Computed values

- monoclinic hafnium(IV) oxide, substitutional Na on the Hf site, q = -3, without phonon-carrier scattering, orientational average: HSE06 (partly with r2SCAN force constants) + T-matrix and Boltzmann transport (remark: the same calculation in r2SCAN missed its lab check on dopants that give free carriers; the defect's scattering is probably a little low; the host's anharmonic force constants fit less well than usual) threshold defect concentration (10% decrease in lattice thermal conductivity κ$_{lat}$, 300 K) 4e+19 cm⁻³, threshold defect concentration (50% decrease in lattice thermal conductivity κ$_{lat}$, 300 K) 5.7e+20 cm⁻³
- germanium (Ge), Hf substitutional, charge q = 0, off-site relaxation of Hf, quasi-interstitial beside the vacant site: HSE06 (partly with r2SCAN force constants) + T-matrix and Boltzmann transport (remark: the same calculation in r2SCAN missed its lab check; rough, as its electronic state depends on the k-points) threshold defect concentration (10% decrease in lattice thermal conductivity κ$_{lat}$, 300 K) 1.2e+18 cm⁻³, threshold defect concentration (50% decrease in lattice thermal conductivity κ$_{lat}$, 300 K) 2.4e+19 cm⁻³
- wurtzite AlN (P63mc), Se on N's site, charge +1, no free-carrier scattering, averaged over directions: HSE06 (partly with r2SCAN force constants) + T-matrix and Boltzmann transport (remark: the same calculation in r2SCAN missed its lab check on dopants that give free carriers; the defect's scattering is probably a little low) threshold defect concentration (10% decrease in lattice thermal conductivity κ$_{lat}$, 300 K) 2.9e+18 cm⁻³, threshold defect concentration (50% decrease in lattice thermal conductivity κ$_{lat}$, 300 K) 5.2e+19 cm⁻³
- cubic diamond (carbon), Ni substitutional, net charge: -1, unpaired electrons: 3, free-carrier scattering omitted: r2SCAN + T-matrix and Boltzmann transport (remark: this method missed its lab check on dopants that give free carriers; leaves out scattering by the defect's spin or reorientation) threshold defect concentration (10% decrease in lattice thermal conductivity κ$_{lat}$, 300 K) 1.5e+18 cm⁻³, threshold defect concentration (50% decrease in lattice thermal conductivity κ$_{lat}$, 300 K) 2.4e+19 cm⁻³
- gallium mononitride (GaN), substitutional Bi on the Ga site, neutral charge state, isotropic average: HSE06 (partly with r2SCAN force constants) + T-matrix and Boltzmann transport (remark: the same calculation in r2SCAN missed its lab check) threshold defect concentration (10% decrease in lattice thermal conductivity κ$_{lat}$, 300 K) 1.3e+18 cm⁻³, threshold defect concentration (50% decrease in lattice thermal conductivity κ$_{lat}$, 300 K) 3.6e+19 cm⁻³
- 4H-carborundum, substitutional Ga on the Si site, polytype 4H, site Si_h, q = -1, carrier scattering excluded, direction-averaged: PBEsol (partly with r2SCAN force constants) + T-matrix and Boltzmann transport (remark: the same calculation in r2SCAN missed its lab check on dopants that give free carriers; the defect's scattering is probably a little low; from a small supercell, whose images affect the defect strongly) threshold defect concentration (10% decrease in lattice thermal conductivity κ$_{lat}$, 300 K) 3.7e+18 cm⁻³, threshold defect concentration (50% decrease in lattice thermal conductivity κ$_{lat}$, 300 K) 8.7e+19 cm⁻³
- alpha-Al2O3 (R-3c), Zr on Al's site, charge +1, no free-carrier scattering, averaged over directions: HSE06 (partly with r2SCAN force constants) + T-matrix and Boltzmann transport (remark: the same calculation in r2SCAN missed its lab check on dopants that give free carriers; the defect's scattering is probably a little low) threshold defect concentration (10% decrease in lattice thermal conductivity κ$_{lat}$, 300 K) 2.4e+19 cm⁻³, threshold defect concentration (50% decrease in lattice thermal conductivity κ$_{lat}$, 300 K) 4.5e+20 cm⁻³
- gallium(III) antimonide (GaSb), substitutional B on the Sb site, q = -2, without phonon-carrier scattering: HSE06 (partly with r2SCAN force constants) + T-matrix and Boltzmann transport (remark: the same calculation in r2SCAN missed its lab check on dopants that give free carriers; the defect's scattering is probably a little low) threshold defect concentration (10% decrease in lattice thermal conductivity κ$_{lat}$, 300 K) 1.4e+19 cm⁻³, threshold defect concentration (50% decrease in lattice thermal conductivity κ$_{lat}$, 300 K) 2e+20 cm⁻³